Task: estimate the DD-r2SCAN result for Bi replacing Hf (BiHf) in monoclinic hafnium dioxide (P21/c) (total spin moment of 1 μB in the 0 charge state and 0 μB in the -1 charge state) (remark: one charge is never the lowest (negative U); the host also self-traps holes; such values missed their lab check).
Answer: photoluminescence linewidth at 0 K for recombination of a valence-band hole with the defect in charge state -1 0.53 eV

Task: estimate the HSE result for the Ni interstitial (Ni_i) in 4H-carborundum (P63mc) (total spin moment of 1 μB in the +1 charge state and 0 μB in the 0 charge state) (remark: such values missed their lab check).
Answer: PL band width W(0 K) for electron capture by the +1 state 0.38 eV

Task: estimate the HISS result for the vacancy-Li pair (V_Si–Li_i) in diamond cubic elemental silicon (total spin moment of 2 μB in the -1 charge state and 1 μB in the -2 charge state) (remark: the spin is unsure; such values missed their lab check).
Answer: photoluminescence linewidth at 0 K for recombination of a valence-band hole with the defect in charge state -2 0.16 eV

Q: What does DD-r2SCAN give for the Si-vacancy pair (SiN–VN) in beta-trisilicon tetranitride (P63/m) (3-fold Si-coordinated N site (mean distance 1.73 Å) and 3-fold Si-coordinated N site (mean distance 1.74 Å), total magnetic moment 0 μB for q = 0 and 1 μB for q = -1, metastable configuration for q = -1) (remark: one charge is never the lowest (negative U); such values missed their lab check)?
A: The PL band width W(0 K) for electron capture by the 0 state is 0.52 eV and the photoluminescence linewidth at 0 K for recombination of a valence-band hole with the defect in charge state -1 is 0.53 eV.